First-principles data

Cu5Ca4O10 [Cmme]
functional: r2SCAN+U
largest atomic moment: 0.65 μB
magnetisation: 0.00 T